An O atom (bonded to 3 In; 3.04 Å from the defect) at an O vacancy holding one H (charge -1; as H on metal; the missing O was bonded to 2 In and 1 Ga; nearest metals In at 1.8 Å, Ga at 2.1 Å, In at 2.4 Å, In at 3.5 Å and Ga at 3.5 Å) in amorphous InGaZnO₄ quenched at 270 K/ps was studied in DFT (r2SCAN) (remark: not checked against measurements; a learned potential made the glass; it may ionize in a larger cell; metals trap two of the electrons, and in HSE06 such forms are almost never as stable as charge +1; without the cell's charged background, about 0.2 eV higher per unit of positive charge; with the core hole its sign may differ), where its O 1s binding energy shift in the initial-state approximation, relative to the O mean in the pristine film equals -0.53 eV and its defect-induced initial-state shift in the O 1s binding energy of the same atom equals 0.07 eV. Within rev-vdW-DF2//r2SCAN+rVV10, the reaction O-[C6H15Si]* + MoO2Cl2 → O-MoOCl2(O[C6H15Si])* at a full inhibitor layer of butyl(dimethylamino)dimethylsilane (bound by SiMe2(nBu)(NMe2) + H* → SiC6H15* + C2H7N; 2.1 per nm²) on amorphous SiO₂ surface bearing 4.1 OH groups per nm² (supercell area of 1.45 nm²) (remark: not checked against measurements; one patch of a glass that a learned potential made; the slab has a lower form) is found to have an apparent barrier (transition state vs. separated reactants) of 1.49 eV, an activation barrier from the adsorbed state of 1.95 eV and a reaction energy from the separated reactants to the adsorbed products of -0.36 eV.